First-principles data

When the etch reaction LiF(s) + THF(g) → LiF(THF)(g) of solid LiF (Fm-3m) is calculated with rev-vdW-DF2//r2SCAN+rVV10 (remark: only r2SCAN+rVV10 has a lab check's verdict), the overall ΔE per removed atom is 1.88 eV.